Simulation summary

initially bare amorphous InGaZnO4 surface after substitution of 2 Cl for each of 1.7 O atoms per nm², 1.16 nm² supercell
functional: r2SCAN+rVV10
remark: from a provisional projection; one patch of a glass that a learned potential made
⟨ICOHP⟩ of intact Zn–O back bonds, before modification, surface Zn sites taking up 1 added Cl: -1.87 eV
post-modification mean ICOHP of surviving back bonds to O at surface Zn bonded to 1 added Cl: -1.83 eV